Simulation summary

reaction RhCp(CO)2* → Rh(cyclo[CCHCHCHCH])(CO)2* + H* on Rh(111) precovered with 5.7 CO per nm², periodic surface cell of 1.57 square nanometres; optB88-vdW//rev-vdW-DF2 (remark: the same calculation in rev-vdW-DF2 missed its lab check on clean surfaces' barriers; the barrier may be too high, as the path starts above the reactants' lowest state; the clean surface's value is doubtful; the clean surface's cell may differ in width); difference in gas-referenced transition-state energy between the covered and clean surfaces (covered − clean): -0.03 eV
7 at.% F-doped silica glass (SiOF) modeled as Si36F8O68, reaction Si-O + HCl → Si-Cl + H-O of one molecule with one Si-O bond, at one 1.62 Å bond picked for a low product, with the attacked Si bonded to 1 F and 3 O, and the leaving O to 2 Si at an angle of 135° to the bond; PBE0-D3(BJ) on r²SCAN+rVV10 geometries (remark: the same calculation in r2SCAN+rVV10 missed its lab check on reaction energies; the glass is a bond-switching model); reaction energy ΔE referenced to the isolated molecule and the bare glass, negative if favorable: -0.22 eV
the reaction CNC(CH2)NC* → CH2CNC* + CN* on Co/Si-terminated CoSi(100); RPBE//rev-vdW-DF2; activation energy from the adsorbed reactant: 1.50 eV
gas-phase dissociation PdCl2(PMe3)⁻ → PdCl(PMe3) + Cl⁻; ωB97M-V//ωB97X-D3(BJ) (remark: not checked against measurements); 0 K dissociation energy: 1.66 eV